DFT results

We ran HSEsol on orthorhombic TiIrRhPt (space group Pmmm) and found that its density of states within about 0.4 eV of the Fermi level is 0.321 states/eV per atom and its energy of mixing from TiIrPt2 and TiIrRh2 in the P4/mmm structure is -56.57 meV/atom.